PBEsol predicts that C migration by the vacancy mechanism in monoclinic ZrO2 in P21/c (path: the lowest for long-range travel along one line, on O's site, paired with a vacancy of O, charge 0) (remark: not checked against measurements) has a migration barrier of 2.60 eV, a migration volume (positive if pressure raises the barrier) of 13.2 Å³, a slope of the migration barrier with tensile biaxial strain in the (001) plane of 41 meV/% and a slope of the migration barrier with tensile strain under uniaxial stress along [100] of -185 meV/%.